DFT results

* isolated slab with 8 metal-atom layers built from bulk P42/nmc ZrO2 in the (101) orientation, hkl in the 3.6 × 3.6 × 5.2 Å cell setting, O → 2 F substitution at a coverage of 4 per 45 Å² on each surface: r2SCAN+rVV10 (remark: not checked against measurements; it may have no barrier to the lower form; only metastable) mean bond length of O bound to 3 cations (at the face with the higher vacuum level) 2.11 Å, mean Bader charge of O bound to 3 cations (at the face with the higher vacuum level) -1.30 e, mean bond length of O bound to 4 cations (at the face with the higher vacuum level) 2.21 Å, mean Bader charge of O bound to 4 cations (at the face with the higher vacuum level) -1.34 e
* the reaction SiH3Cl* → SiH2Cl* + H* on Ni/Si-terminated NiSi(111): optB88-vdW//rev-vdW-DF2 (remark: not checked against measurements) reaction energy (each species adsorbed separately) -1.24 eV
* gas-phase reaction GaCl2I → GaClI + Cl: a collision-limit estimate on ωB97M-V//PBE0-D3(BJ) (remark: not checked against measurements) log10 of an upper bound on the high-pressure rate constant in s⁻¹ (200 °C) -25.9, log10 of an upper bound on the high-pressure rate constant in s⁻¹ (300 °C) -18.4, log10 of an upper bound on the high-pressure rate constant in s⁻¹ (400 °C) -13.2
* amorphous In-Ga-Zn-O (In:Ga:Zn = 1:3:6), O atom (bonded to 1 Ga and 3 Zn; 3.16 Å from the defect) at an O vacancy holding one H (charge +1; as H on metal; the missing O was bonded to 1 Ga and 3 Zn; nearest metals Zn at 1.8 Å, Zn at 1.9 Å, Zn at 2.3 Å, Ga at 2.8 Å and Zn at 3.3 Å): HSE06 on r2SCAN geometries (remark: such values missed their lab check; a learned potential made the glass) quadrupole coupling C_Q of ¹⁷O 3.51 MHz
* 4H-SiC, Fe_i defect, 4H polytype, q = -1, S = 1/2, ~C1: r2SCAN on HSE06 geometries net spin on all the C atoms 0.16 electrons, net spin on all the Fe atoms 0.85 electrons, net spin on all the Si atoms -0.01 electrons
* Al3Sc (Pm-3m), 1/2[1-10](111) slip, interplanar spacing at the slip plane 2.38 Å, 2% biaxial compressive strain in the slip plane: RPBE on r2SCAN geometries (remark: not checked against measurements) unstable stacking fault energy (relaxed only along the normal) 855 mJ/m², fault energy after the whole slip (relaxed only along the normal) 482 mJ/m²
* [Zn(H2NSO3)(H2O)5]+ in aqueous media, octahedral, singlet, ligand bound by 1 amide N; ligand, in any protonation state: sulfamate: ωB97M-V/SMD//B3LYP-D4 with no outer waters HOMO energy -10.637 eV, LUMO energy (may be a diffuse state) 0.382 eV, continuum solvation energy -449.4 kJ/mol, dipole moment (about the center of mass) 22.16 D
* amorphous SiO2 with 4.1 OH per nm², reaction O-H* + InCp → O-In* + CpH (InCp = (cyclopentadienyl)indium), 1.45 nm² cell, gas at 10 Pa: transition-state theory on HSE06-D3(BJ)//r2SCAN+rVV10 (remark: r2SCAN+rVV10 missed its lab check on sticking probabilities; one patch of a glass that a learned potential made; the adsorbed and transition states count from slightly different forms of the surface; the slab has a lower form) log10 of the net rate per site in s⁻¹, ignoring competing reactions (150 °C) 2.1, log10 of the net rate per site in s⁻¹, ignoring competing reactions (250 °C) 1.9, log10 of the net rate per site in s⁻¹, ignoring competing reactions (350 °C) 1.8, log10 of the net rate per site in s⁻¹, ignoring competing reactions (450 °C) 1.7
* CH3C(CH3)CH3 adsorbed on N-terminated ε-TaN(10-11): r2SCAN+rVV10//rev-vdW-DF2 (remark: the same calculation in rev-vdW-DF2 missed its lab check) formation energy (against CH4(g) and H2(g)) 1.72 eV
* amorphous In-Ga-Zn-O (In:Ga:Zn = 2:1:2), O atom (bonded to 2 In, 1 Ga and 1 Zn; 3.82 Å from the defect) at interstitial H (charge -1; as a hydroxyl; nearest metals Zn at 2.6 Å, In at 2.7 Å, In at 2.7 Å, Zn at 2.9 Å and In at 2.9 Å): r²SCAN (remark: not checked against measurements; a learned potential made the glass; it may ionize in a larger cell; metals trap two of the electrons, and in HSE06 such forms are almost never as stable as charge +1; without the cell's charged background, about 0.2 eV higher per unit of positive charge; with the core hole its sign may differ) initial-state O 1s binding-energy shift (relative to its element's mean in the defect-free film) -0.03 eV, initial-state O 1s binding-energy shift (relative to the same atom without the defect) 0.02 eV
* single gas-phase pair of neutral Cl and Au atoms, lowest electronic state found, unrestricted calculation: scalar-relativistic r2SCAN expectation value of S² (1.3 Å apart) 0.00, expectation value of S² (1.4 Å apart) 0.00, expectation value of S² (1.5 Å apart) 0.00, expectation value of S² (1.6 Å apart) 0.00, expectation value of S² (1.8 Å apart) 0.00, expectation value of S² (2 Å apart) 0.00
* bare Si(100), with buckled dimers (p(2×2)) versus amorphous HfO2 with 6.7 OH per nm², initial uptake of GeH4 with no inhibitor, precursor at 10 Pa: transition-state theory on rev-vdW-DF2//r2SCAN+rVV10 (no better than guessing on published processes) (remark: this method missed its lab check on sticking probabilities; first steps on ideal surfaces, not a film's selectivity; one patch of a glass that a learned potential made; the limits are for a further step that takes 1 s or no time; this approach missed its lab check on selectivity; uptake on bare Si may be too low) lower limit of log10 of the uptake rate on bare Si over that on HfO2 (400 °C) 5.7, lower limit of log10 of the uptake rate on bare Si over that on HfO2 (500 °C) 5.1, lower limit of log10 of the uptake rate on bare Si over that on HfO2 (600 °C) 3.8, upper limit of log10 of the uptake rate on bare Si over that on HfO2 (400 °C) 10.5, upper limit of log10 of the uptake rate on bare Si over that on HfO2 (500 °C) 9.2, upper limit of log10 of the uptake rate on bare Si over that on HfO2 (600 °C) 7.4